- face-centered cubic nickel: DFT (LDA) density of states within about 0.2 eV of the Fermi energy 1.594 states/eV per atom, mean Fermi velocity ⟨v_F⟩ 2.979 10⁵ m/s, spin polarization near the Fermi level -79.56 %, maximum site-projected spin moment 0.629 μ_B [experiment: ordered moment 0.6 μB (fcc, for Ni, 0 K, neutron diffraction)]
- AlZrCN (P4/mmm): DFT-PBEsol density of states within about 0.2 eV of the Fermi energy 0.245 states/eV per atom
- Pd2ThSi2 (I4/mmm): DFT-PBEsol density of states within about 0.2 eV of the Fermi energy 0.453 states/eV per atom
- WVO5 (I4mm): revPBE density of states within about 0.2 eV of the Fermi energy 0.321 states/eV per atom
- Sn6PrLu (P4/mmm), (001)-plane biaxial strain: +1.6%, cell clamped out of plane: DFT (r2SCAN) density of states within about 0.2 eV of the Fermi energy 0.728 states/eV per atom, spin polarization near the Fermi level 36.91 %, maximum site-projected spin moment 2.203 μ_B
- 1T-tantalum diselenide: DFT (LDA) density of states within about 0.2 eV of the Fermi energy 0.490 states/eV per atom, mean Fermi velocity ⟨v_F⟩ 5.686 10⁵ m/s
- Tl2SbBi (P4/mmm), under uniaxial strain of +1% in the [001] direction: optB88-vdW density of states within about 0.2 eV of the Fermi energy 0.510 states/eV per atom, mean Fermi velocity ⟨v_F⟩ 6.383 10⁵ m/s
- NbYBe2Si2 (P-3m1), ε_biax = -2% in the (0001) plane: DFT (LDA) density of states within about 0.2 eV of the Fermi energy 0.204 states/eV per atom
- NiCo2Si6 (I4/mmm), under uniaxial strain of +1% in the [110] direction: AM05 density of states within about 0.2 eV of the Fermi energy 0.252 states/eV per atom
- ZnLa (Pm-3m): r2SCAN+rVV10 density of states within about 0.2 eV of the Fermi energy 0.992 states/eV per atom, mean Fermi velocity ⟨v_F⟩ 4.121 10⁵ m/s
- CsKFe4As4 (Cmmm), -0.75% uniaxial strain along [100]: DFT-PBEsol density of states within about 0.2 eV of the Fermi energy 0.850 states/eV per atom, spin polarization near the Fermi level -65.09 %, maximum site-projected spin moment 0.859 μ_B
- Al3Rh (Pm-3m): DFT-PBEsol density of states within about 0.2 eV of the Fermi energy 0.314 states/eV per atom, mean Fermi velocity ⟨v_F⟩ 6.170 10⁵ m/s, G_Hill 50.24 GPa, VRH-averaged elastic modulus E 135.2 GPa, single-crystal elastic constant C11 213.6 GPa, single-crystal elastic constant C12 112.1 GPa